Pd3Au4FeMn (space group P1) / PBEsol / net spin moment: 0.85 μ_B/atom